Calculated properties

Formula	Symmetry	Method	Formation enthalpy [eV atom⁻¹]
In4TeSe2S	Cm	MACE-MPA-0 (machine-learned potential)	-0.40
ordered Sc0.5Al0.5N	C2/m	r2SCAN+D3(BJ)	-1.80